Calculated properties

According to PBEsol, GaPt6Nb in P4/mmm (remark: doubtful) has an ab-plane electron-phonon resistivity at 300 K of 43.17 μΩ·cm, a ρph(300 K) along c of 40.99 μΩ·cm, an electron-phonon coupling constant λ of 0.137 and an average distance an electron travels between collisions at 300 K of 11.45 nm.
According to r2SCAN, AgRh2MgB in P4/mmm has an ab-plane electron-phonon resistivity at 300 K of 50.82 μΩ·cm, a ρph(300 K) along c of 38.76 μΩ·cm, an electron-phonon coupling constant λ of 0.253 and an average distance an electron travels between collisions at 300 K of 12.62 nm.
At the r2SCAN level, Mo2W5Nb in I4/mmm shows an ab-plane electron-phonon resistivity at 300 K of 4.577 μΩ·cm, a ρph(300 K) along c of 4.615 μΩ·cm, an electron-phonon coupling constant λ of 0.238 and an average distance an electron travels between collisions at 300 K of 21.23 nm.
At the r2SCAN level, Ti2SiC in P63/mmc shows an ab-plane electron-phonon resistivity at 300 K of 17.02 μΩ·cm, a ρph(300 K) along c of 18.77 μΩ·cm, an electron-phonon coupling constant λ of 0.370 and an average distance an electron travels between collisions at 300 K of 7.800 nm.
At the r2SCAN level, ZnAgPd2 in P4/mmm shows an ab-plane electron-phonon resistivity at 300 K of 2.717 μΩ·cm, a ρph(300 K) along c of 2.893 μΩ·cm, an electron-phonon coupling constant λ of 0.112 and an average distance an electron travels between collisions at 300 K of 46.59 nm.
According to r2SCAN, Ga2Cu2MgSr in P-3m1 (in the SrMgAu2Ga2 lattice) has an ab-plane electron-phonon resistivity at 300 K of 11.97 μΩ·cm, a ρph(300 K) along c of 149.9 μΩ·cm, an electron-phonon coupling constant λ of 0.417 and an average distance an electron travels between collisions at 300 K of 9.212 nm.
At the r2SCAN level, Mo5CuAl2 in P-4m2 shows an ab-plane electron-phonon resistivity at 300 K of 98.34 μΩ·cm, a ρph(300 K) along c of 111.3 μΩ·cm, an electron-phonon coupling constant λ of 0.893 and an average distance an electron travels between collisions at 300 K of 1.795 nm.
According to PBEsol, Al5Ag3 in P4mm has an ab-plane electron-phonon resistivity at 300 K of 5.369 μΩ·cm, a ρph(300 K) along c of 12.06 μΩ·cm, an electron-phonon coupling constant λ of 0.319 and an average distance an electron travels between collisions at 300 K of 16.71 nm.